Calculated properties

orthorhombic Ag2 Ge1 Te3 (No. 36) was studied in PET-OMat-S (machine-learned potential), where its shear modulus (Hill average) equals 11.68 GPa, its Young's modulus (Hill average) equals 31.85 GPa, its Poisson's ratio (Hill average) equals 0.364, its longitudinal speed of sound in a polycrystal equals 3.080 km/s, its transverse speed of sound in a polycrystal equals 1.425 km/s and its elastic Debye temperature equals 150.1 K.
The neutral point defect Vac_In (site 2 of 3) in orthorhombic Al1 In6 Sb7 (No. 44) (28 atoms per supercell) was studied in B1WC, where its computed gap between filled and empty levels equals 0.000 eV.